Computed values

When YSc3Al2N6 (space group P3m1, No. 156) (P3m1 ordering, 25% unlike pairs) is calculated with r2SCAN, the energy of formation is -1.8 eV per atom. When ordered SnS0.25Se1.25Te0.5 (space group P3m1, No. 156) is calculated with PBE+D3(BJ), the density is 6.080 g/cm³, the mean distance to the nearest neighbour is 2.760 Å, the lattice constant a is 3.862 Å, the lattice constant c is 24.46 Å and the mean distance from the Sn site to its 6 nearest neighbours is 2.779 Å.